{"compound": "monoclinic HgNO3", "space_group": "#4", "method": "DFT-r2SCAN", "rigidity modulus [GPa]": 7, "Young modulus [GPa]": 18}
{"compound": "tetragonal Sm2ErGa2", "space_group": "#127", "system": "(310) face", "method": "DFT-r2SCAN", "surface energy per unit area [J/m²]": 1.23}
{"compound": "monoclinic LaGd3Ta12O36", "space_group": "#8", "method": "DFT-r2SCAN", "remark": "the magnetic order is undecided", "max. atomic moment [Bohr magnetons]": 6.90, "magnetic polarization J [T]": 0.12, "E(lowest non-FM order) − E(FM) [meV per magnetic atom]": 0.0}
{"compound": "rhombohedral CsMo6Te7", "space_group": "#148", "system": "(11-20) face", "method": "RPBE", "work function [eV]": 4.47}
{"compound": "Zr3SnO8", "space_group": "P-43m", "method": "DFT-r2SCAN", "remark": "without LO-TO splitting", "top zone-centre optical mode [1/cm]": 726}
{"compound": "CuCdAlTe3", "space_group": "Cc", "method": "DFT-r2SCAN", "magnetic moment per atom [Bohr magnetons per atom]": 0.00}
{"compound": "monoclinic HfTeSe4", "space_group": "#10", "method": "r2SCAN+rVV10", "sliding energy barrier [meV/Å²]": 1.79, "sliding barrier ΔE_slide (larger value if there are two inequivalent gaps) [meV/Å²]": 1.79}
{"compound": "rhombohedral InSnCl3", "space_group": "#148", "system": "(0001) face", "method": "r2SCAN+rVV10", "remark": "about 0.6 eV more on a face of like energy", "semi-local DFT electron affinity (EA) [eV]": 2.39, "depth of the valence band maximum below the vacuum level in semilocal DFT [eV]": 5.21}
{"compound": "tetragonal Sr2HfO4", "space_group": "#138", "system": "scandium incorporated on the hafnium sublattice (ScHf)", "method": "r2SCAN, against HSE06's band edges", "acceptor charge transition level referenced to the VBM [eV]": 1.15, "deepest defect energy level (above the VBM or below the CBM, whichever is closer) [eV]": 1.15}
{"compound": "rhombohedral ordered Hg0.5Cd0.5", "space_group": "#166", "method": "DFT-r2SCAN", "D_calc [g/cm3]": 11.09, "energy relative to the most stable decomposition products [meV/atom]": 3, "energy of cohesion [eV per atom]": 0.77, "N(E_F) [per eV per atom]": 0.33}
{"compound": "hexagonal Th5Pb3", "space_group": "#193", "method": "DFT-r2SCAN", "ΔE_f [eV per atom]": -0.39}
{"compound": "tetragonal Bi2OS2", "space_group": "#129", "method": "rev-vdW-DF2", "sliding energy barrier [meV/Å²]": 15.99, "sliding barrier ΔE_slide (larger value if there are two inequivalent gaps) [meV/Å²]": 15.99}
{"compound": "cubic ordered Sr0.75Ca0.25O", "space_group": "#221", "system": "interstitial carbon (C_i)", "method": "the study of a defect (r2SCAN, against HSE06's band edges)", "defect formation energy for a midgap Fermi level, minimized over the allowed atomic chemical potentials [eV]": 4.20, "formation energy of the interstitial with the Fermi level at midgap, referenced to the pure element [eV]": 4.20}
{"compound": "Li3LuO3", "space_group": "R-3", "system": "(0001) surface", "method": "HSE06, as a correction to r2SCAN", "depth of the HSE06 conduction band minimum below the vacuum level [eV]": -1.37, "IP (HSE06, most stable facet) [eV]": 4.92}
{"compound": "monoclinic Ag2AuBr6", "space_group": "#14", "method": "DFT-HSE06", "theoretical E_g [eV]": 0.00}
{"compound": "tetragonal Sr3TiO5", "space_group": "#140", "method": "DFT-r2SCAN", "magnetic moment per atom [Bohr magnetons per atom]": 0.00}
{"compound": "Pd5PbP", "space_group": "P4/mmm", "system": "(113) surface", "method": "DFT-r2SCAN", "surface energy per unit area [J/m²]": 1.16}
{"compound": "cubic Co", "space_group": "#225", "system": "no spin", "measured": "Co (fcc, Fm-3m): density 8.8 g/cm³ (298 K), cohesive energy 440 kJ/mol (heat of atomization at 298 K)", "method": "DFT-r2SCAN", "D_calc [g/cm3]": 9.85, "energy of cohesion [eV per atom]": 4.23, "N(E_F) [per eV per atom]": 1.856}
{"compound": "tetragonal MgPd2Cu", "space_group": "#139", "system": "(116) face", "method": "DFT-r2SCAN", "work function [eV]": 4.15}
{"compound": "ErInTe2", "space_group": "R-3m", "method": "DFT-r2SCAN", "remark": "4f moments left out", "magnetic moment per atom [Bohr magnetons per atom]": 0.00}
{"compound": "trigonal HfAl4C4", "space_group": "#164", "method": "DFT-r2SCAN", "ΔE_f [eV per atom]": -0.41}
{"compound": "rhombohedral Li8In3", "space_group": "#166", "system": "(01-12) face", "method": "DFT-r2SCAN", "work function [eV]": 3.09}
{"compound": "orthorhombic Y2O2(CO3)", "space_group": "#63", "system": "(110) face", "method": "DFT-r2SCAN", "ionization potential [eV]": 6.71}
{"compound": "hexagonal ZnZr4N3", "space_group": "#194", "system": "(10-12) face", "method": "DFT-r2SCAN", "surface energy per unit area [J/m²]": 1.97}